At the r²SCAN level, Cl substituting for Te at the Te core of a 30° Shockley partial in ZnTe (space group F-43m, No. 216) (Burgers vector 1/6⟨112⟩ on the (111) glide plane, line ∥ ⟨110⟩, lowest core energy found, defect spacing 17.3 Å along the line) (remark: this method missed its lab check in Si; includes the potential of a charged line, which depends on the cell) shows a binding energy to the dislocation in charge state +1 (positive = attractive) of 1.32 eV. At the ωB97M-V/C-PCM//B3LYP-D4 level, hydrolysis of the Si–N bond in the silicon nitride cluster model SiF3-N(SiH3)2 by water in aqueous solution (2 additional explicit water molecules, pure water, associative mechanism) (remark: this method missed its lab check; the change with temperature is unreliable; ωB97M-V's Si-N barriers are far below those from measured etch rates) shows a log10 of the per-bond transition state theory rate in s⁻¹ at 80 °C in pure H2O of 4.5 and a log10 of the per-bond transition state theory rate in s⁻¹ at 160 °C in pure H2O of 4.2. At the HSE level, a rhodium-on-silicon substitution in 3C-SiC (3C polytype, charge 0, spin 1/2, about C3v symmetry, nucleus: C with 4 Si at 1.88 to 1.89 Å, 4.76 Å from the atom with the most spin, mean of 3 alike) shows a smallest-magnitude principal value of the ¹³C hyperfine tensor of 10.9 MHz, a ¹³C hyperfine tensor eigenvalue with the second-largest absolute value of 10.9 MHz, a largest-magnitude principal component of the carbon-13 HFC tensor of 15.8 MHz and a core-polarization contribution to the ¹³C isotropic hyperfine coupling constant of -1.46 MHz. At the B3LYP-D4/C-PCM level, the first transition state in the aqueous cleavage of the Si-O bond of Si(OH)F2-OH by HF with H3PO4 (3 further explicit waters, etchant at 1 mol/L, its parts already together, associative path; at this point: Si-F forms) shows a d(Si–O) for the bond to the leaving group of 1.634 Å, an imaginary frequency (absolute value) of 170 cm^-1, a d(Si–F) of the forming bond of 2.225 Å and an entering group–reaction centre–leaving group angle of 81 deg. According to r²SCAN+rVV10, the band of the N-H stretch of hydrogen-bonded NH2 bonded to Al (one mode per cell) at the reacting site before the step N-H* + N-Hf(NH2)3* → (N)2Hf(NH2)2* + NH3 (earlier: HfCl4 binds at N-H and loses Cl as HCl, then NH3 replaces the grafted group's Cl with NH2, releasing HCl (three times)) on AlN(10-10) passivated with one NH2 group on every outermost Al and one H atom on every outermost N (0.9 nm² supercell) has a harmonic normal-mode frequency of 3390 cm^-1 and a harmonic band position after H → D exchange of 2461 cm^-1. At the DD-PBE0 on HSE06 geometries level, a complex of a strontium-on-hafnium substitution and a nitrogen-on-oxygen substitution in HfZrO4 (space group Pc, No. 7) (polar orthorhombic phase, Hf and Zr in alternate (001) planes, charge +2, spin 1/2, on the O site with 2 Hf and 1 Zr at a mean 2.11 Å, about C1 symmetry, nucleus: N with 2 O at 1.32 to 1.35 Å, 1 Zr at 2.23 Å, 1 Sr at 2.53 Å and 1 Hf at 2.65 Å, part of the defect and with the most spin) shows an a_iso(¹⁴N) of 32.4 MHz, a nitrogen-14 anisotropic hyperfine parameter (A∥ − a)/2 of 34.6 MHz, a ¹⁴N NQCC of 4.83 MHz and a ∫(ρ↑ − ρ↓) dV over the atom's Voronoi cell of 0.561 electrons. At the r²SCAN level, a Zn atom (neighbours O at 1.94, 1.96 and 2.04 Å; nearest metal Ga at 2.55 Å; 1.87 Å from the defect) at an O vacancy holding one H (charge 0; as H on metal; the missing O was bonded to 1 In, 1 Ga and 2 Zn; nearest metals Zn at 1.9 Å, Ga at 1.9 Å, Zn at 2.4 Å, In at 2.4 Å and Ga at 2.6 Å) in amorphous In-Ga-Zn oxide (In:Ga:Zn = 3:2:1) (remark: not checked against measurements; a learned potential made the glass; the isotropic part lacks core polarization; this form is never the stable one in HSE06) shows an A_iso(⁶⁷Zn) of 185 MHz, a zinc-67 principal hyperfine parameter A of smallest magnitude of 170 MHz, an intermediate-magnitude ⁶⁷Zn A-tensor principal component of 177 MHz and a ⁶⁷Zn hyperfine principal value (largest in magnitude) of 209 MHz. At the r²SCAN level, a manganese-on-indium substitution in ZnInGaO4 (space group R3m, No. 160) (ordered model, q = +1, spin moment 3 μ_B) shows a Mn off-centering distance d_off of 0.00 Å. According to ωB97X-D3(BJ), the encounter complex of Ru(CH2CHCH2)2 and HI en route to the oxidative-addition product RuH(CH2CHCH2)2I in the gas phase (total electron spin 0) has an I–H distance (bond broken in the reaction) of 1.62 Å, a bond order (Mayer) of the I–H bond broken on going from reactants to products of 0.93, a distance between the Ru and I atoms that become bonded in the reaction of 2.62 Å, a MBO of the Ru–I bond that forms in the reaction of 0.53, a distance between the Ru and H atoms that become bonded in the reaction of 3.50 Å and a MBO of the Ru–H bond that forms in the reaction of 0.03. At the PBEsol on HSE06 geometries level, a complex of an oxygen monovacancy and a gallium-on-zirconium substitution in monoclinic ZrO2 (space group P21/c, No. 14) (charge +2, spin 1/2, on the O site with 3 Zr at a mean 2.09 Å, about C1 symmetry, nucleus: O with 3 Zr at 2.02 to 2.26 Å, 2.54 Å from the atom with the most spin) shows an isotropic hyperfine interaction with the oxygen-17 nucleus of -13.6 MHz, an A_dip(¹⁷O) (A∥ = A_iso + 2A_dip) of -18.4 MHz, a quadrupolar coupling constant χ of oxygen-17 of -1.87 MHz and a ∫(ρ↑ − ρ↓) dV over the atom's Voronoi cell of 0.116 electrons. At the RPBE//r²SCAN+rVV10 level, the etch step (*Ge)GeI3 + I(g) → *Ge• + GeI4(g) (I• breaking the last Ge-Ge back bond) on H-terminated Ge(111) with one H per top-layer Ge atom (surface unit cell of 1.25 nm²) (remark: r2SCAN+rVV10 missed its lab check on barriers; a barrierless path may exist; its electronic state is in doubt; other bonds change too; semilocal DFT tends to lower or remove radicals' barriers) shows a reverse barrier from the adsorbed products of 1.37 eV. At the HSE06 ΔSCF level, an O atom (bonded to 2 Al at 1.76 to 1.78 Å with an angle of 127°; 4.8 Å from the defect's centre; 1.0 Å into the amorphous Al2O3 from the interface) at an O vacancy (charge 0; 1.0 Å into the amorphous Al2O3 from the interface) in a stack of β-Ga2O3(-201) capped with amorphous Al2O3 (remark: atoms' shifts narrowly missed their lab check; one small model of the interface; the glass has partly ordered) shows a ΔBE (O 1s, same atom, with defect minus without) of 0.04 eV. According to r²SCAN+rVV10, the etch step (*O)2SiF2 + HF(g) + NH3(g) → (*O)SiF3 + *OH + NH3(g) (HF breaking the Si-O back bond, with NH3 as the proton's relay; once the site has reacted with 2 HF) on α-quartz SiO2(0001) with a bare, siloxane-reconstructed surface (1.44 nm² supercell) (remark: this method missed its lab check on barriers; a barrierless path may exist; a better way to the gas may need less; a higher saddle may lie on the way; the saddle covers only a later part of the step) has an overall energy barrier (largest increase from any state to a subsequent one, including desorption) of 1.07 eV. At the rev-vdW-DF2 level, the band of the rock of SiH3 bonded to Si (2 modes per cell) at the reacting site after the step Si2H6(g) → Si2H5* + H* (at two neighbouring top atoms (bare Si and bare Si)) on otherwise H-covered Si(111) (1.2 nm² cell) (remark: not checked against measurements; the product may have lower forms) shows an absolute IR intensity A per cell (E-field perpendicular to the surface) of 13 km/mol. At the rev-vdW-DF2 level, 5 Ti(CH3)Cl3 (g) + 7 Si3H8 (g) → Ti5Si3 (s) + 3 SiH3CH3 (g) + 15 SiH3Cl (g) + 2 CH4 (g) (remark: this method missed its lab check, putting depositions too far uphill) shows a ΔE_elec of reaction of -3.88 eV, a Δ_rG at 200 °C, p_i = 1 bar for every gas of -7.06 eV, a Δ_rG at 300 °C, p_i = 1 bar for every gas of -7.73 eV and a Δ_rG at 400 °C, p_i = 1 bar for every gas of -8.37 eV. According to DD-RSH-CAM, a platinum-on-barium substitution in tetragonal perovskite BaTiO3 (remark: the perfect host is probably unstable at 0 K; a further charge may be stable) has a highest stable defect charge state of 6 e and a lowest charge state that is stable of 0.00 e. According to PBEsol (partly with r²SCAN force constants) + T-matrix and Boltzmann transport, copper in an interstitial position in zincblende AlSb (charge +1, defect conc. 1E20 cm-3, w/o free-carrier scattering) (remark: the same calculation in r2SCAN missed its lab check on dopants that give free carriers; the defect's scattering is probably a little low; rough, as an atom is too loosely held to be harmonic) has a suppression of the phonon thermal conductivity at 300 K of 41 % and a Δ(1/κ) at 300 K of 17 m K/kW. According to GGA-PBEsol, ZrN (space group Fm-3m, No. 225) (tensile axis ∥ [110], all other σ_ij = 0) has a true stress at 1% tensile strain of 3.52 GPa, a true stress at 2.5% tensile strain of 8.58 GPa, a true stress at 5% tensile strain of 16.4 GPa, a true stress at 7.5% tensile strain of 23.4 GPa, a true stress at 10% tensile strain of 29.9 GPa and a true stress at 12.5% tensile strain of 35.1 GPa. According to HSE06 on r²SCAN geometries, an O atom (bonded to 2 Ga and 1 Zn; 3.69 Å from the defect) at an O vacancy holding two H (charge +2; as one H on metal and a hydroxyl; the missing O was bonded to 3 Ga; nearest metals Ga at 1.8 Å, Ga at 1.8 Å, Ga at 2.5 Å, Ga at 3.3 Å and Ga at 3.4 Å) in a-GaZnO (Ga:Zn = 5:1) (remark: such values missed their lab check; a learned potential made the glass) has a ¹⁷O quadrupolar coupling constant C_Q of 5.43 MHz. According to ωB97X-D3(BJ), gaseous MoH(OSi(NH2)3)(CO)5 has a μ_tot of 1.58 D. According to r²SCAN-D4//ωB97X-D3(BJ), the reactant complex of the gas-phase reaction Mo(CO)5 + Si(OH)3(Si(OH)3) → Mo(Si(OH)3)2(CO)5 (singlet; second reactant: a molecular model of an oxygen vacancy, which is an Si-Si bond; surface modeled: silica) (remark: not checked against measurements) has a ΔH(298 K) relative to separated reactants of -100.5 kJ mol⁻¹. At the r²SCAN level, an O atom (bonded to 3 Ga; 2.75 Å from the defect) at an O vacancy holding one H (charge -1; as H on metal; the missing O was bonded to 2 In and 1 Ga; nearest metals Ga at 1.6 Å, In at 2.4 Å, In at 2.5 Å, Ga at 3.2 Å and Ga at 3.4 Å) in amorphous In-Ga oxide (In:Ga = 1:2) (remark: such values missed their lab check; a learned potential made the glass; metals trap two of the electrons, and in HSE06 such forms are almost never as stable as charge +1; includes a lasting rearrangement of the glass) shows a ¹⁷O quadrupolar coupling constant C_Q of 5.69 MHz and a η (EFG) of 0.18. According to r²SCAN+rVV10, CoCp2 adsorbed on bare bixbyite Y2O3(111) (molecular adsorbate, areal density 0.52 nm⁻²) (remark: partly dissociated, with a bond stretched by over 18%) has a closest bonding distance of adsorbate C to surface Y of 2.76 Å, a closest bonding distance of adsorbate Co to surface O of 1.84 Å, a largest adsorption-induced change in Co-C bond length of 2.442 Å, a maximum adsorption-induced C–C bond length change of -0.049 Å and a largest adsorption-induced change in C-H bond length of 0.046 Å. At the HSE level, a complex of a boron-on-gallium substitution and an aluminum-on-gallium substitution in wurtzite GaN (charge +1, spin 1/2, about Cs symmetry, nucleus: B with 3 N at 1.53 Å, part of the defect, 2.77 Å from the atom with the most spin) shows a ¹¹B quadrupolar coupling constant C_Q of 3.68 MHz, a quadrupole asymmetry parameter of 0.00, a ∫(ρ↑ − ρ↓) dV over the atom's Voronoi cell of 0.000 electrons and a site-projected net spin of p character (PAW sphere) of -0.005 electrons.